Simulation summary

Zr13Re2Te12 in Cm, far pair by HSE -> average DOS within approximately ±0.4 eV of the Fermi level 0.433 states/eV per atom
Zr₂PdNi₃Al₂ in P3m1, neutral V(Zr) (next to 6 Al, 7 Ni and 1 Pd), 32-atom cell by GGA-PBEsol -> average DOS within approximately ±0.4 eV of the Fermi level 0.630 states/eV per atom